DFT-LDA run on vanadium molybdenum oxide (V3MoO6) (R3, #146) (remark: doubtful) finished: density of states within about 0.4 eV of the Fermi level = 0.633 states/eV per atom, spin polarisation near the Fermi level = 48.57 %, largest spin moment on one atom = 1.290 μB
r²SCAN+D3(BJ) run on PtTe2 (C2/m), Ga substituting for Pt, 1 in 12 finished: density of states within about 0.4 eV of the Fermi level = 0.238 states/eV per atom
DFT-LDA run on MgNi2Sb (Fm-3m), Ge substituting for Sb, 1 in 8 finished: density of states within about 0.4 eV of the Fermi level = 0.482 states/eV per atom
MS2 run on ordered Nb3Al0.5Ga0.5C (Amm2, #38) finished: density of states within about 0.4 eV of the Fermi level = 0.441 states/eV per atom